Crystal & Space group & Theory & Calculated bandgap [eV] \\
\hline
MgZn$_{2}$Te$_{3}$ & Imm2, No. 44 & HSE & 2.49 \\
PtN$_{2}$ (platinum pernitride) & Pa-3, No. 205 & HSE & 2.46 \\
AlSe (aluminum monoselenide) & R-3m, No. 166 & HSE06+D3 & 1.64 \\
GaAlSb2 & R3m & DD-r2SCANH with spin-orbit coupling & 0.78 \\